Computed values

Q: What does PET-OMat-S (machine-learned potential) give for Ge3Si7 in I-4m2?
A: The second-order elastic constant C44 is 66.01 GPa, the Poisson's ratio νH in the Hill approximation is 0.210, the empirical Vickers hardness estimate is 8.405 GPa, the speed of sound (longitudinal, polycrystalline) is 6.852 km s⁻¹, the S-wave velocity of the polycrystalline material is 4.152 km s⁻¹ and the elastic Debye temperature θD is 492.7 K.

Q: What does GGA-PBE give for LuScGaAlO6 in #8 (remark: doubtful)?
A: The hole effective mass (harmonic mean over directions) is 2.770 mₑ.

Q: What does SevenNet-l3i5+D3(BJ) (machine-learned potential) give for rutile SnO2 in P42/mnm (+2% uniaxial strain along [001])?
A: The energy relative to the unstrained structure is 4.050 meV per atom and the axial stress under uniaxial loading (tensile positive) is 5.198 GPa.

Task: estimate the TPSS result for Hf2ZrO6 (hafnium zirconium oxide) in #164.
Answer: theoretical smallest valence-to-conduction band gap at the same k-point 3.802 eV

Q: What does AM05 give for TiSnS4 in I-4m2 (at 1.5 GPa)?
A: The theoretical bandgap is 0.43 eV.

Q: What does PET-OMAD-S (machine-learned potential) give for the W-Nb compound WNb2 in #164 ((0001) biaxial strain, ε = +0.5%) (remark: without LO-TO splitting)?
A: The top zone-centre optical mode is 188 cm⁻¹.

Q: What does GGA-PBEsol give for Ba2H3NO6 in #189 ([0001] axis strained by +2%, remaining dimensions unchanged)?
A: The theoretical smallest valence-to-conduction band gap at the same k-point is 2.626 eV.

Q: What does GGA-PBE give for Si2GeO6 in #21 ((100) biaxial strain, ε = -1.5%)?
A: The energy relative to the unstrained structure is 3.305 meV per atom and the half-trace of the in-plane stress tensor (compression negative) is -2.373 GPa.

Q: What does revPBE+D3(BJ) give for SeS2 in C2 (at 4 GPa)?
A: The theoretical smallest valence-to-conduction band gap at the same k-point is 0.996 eV.

Q: What does PET-OMat-S (machine-learned potential) give for AgSbSe2 in #123 (uniaxially strained by -0.75% along [110])?
A: The mean atomic volume is 24.0 Å³/atom.

Task: estimate the GGA-PBE result for FeNiO2 (iron nickel oxide) in #156.
Answer: spin polarization near EF -55.80 % and largest local spin magnetic moment μ_spin 3.650 μ_B

Task: estimate the LAK result for the Pt-Ag-Cu-Al compound PtAgCuAl in #47 (uniaxially strained by -1.6% along [010]).
Answer: theoretical bandgap 0.00 eV